Within r2SCAN+rVV10, O$_3$ on Ge(111) whose top Ge atoms each carry one H (coverage 0.80 per nm², intact) (remark: at best metastable, as a reacted form is lower in r2SCAN+rVV10) is found to have a shortest interfacial O-Ge bond, adsorbate O to substrate Ge of 1.93 Å and a largest change in O-O bond length on adsorption of 0.285 Å.